Crystal  Space group  Case  Theory  Result
Mg4CdTe5  P3m1  -  G₀W₀@r2SCAN  bandgap calculated with G0W0 3.00 eV
Bi2AuLa  #129  -  r2SCAN meta-GGA  mass density 11.10 g/cc; signed distance to the hull of all other phases (positive above) 66 meV/atom; E_coh 3.70 eV atom⁻¹; DOS(EF) 0.38 per eV per atom
ErNi2Al3  P6/mmm  -  r2SCAN meta-GGA  formation energy from the elements -0.70 eV atom⁻¹
NaPd6Si4  P-6m2  (10-11) surface  r2SCAN meta-GGA  surface energy γ 1.13 J/m2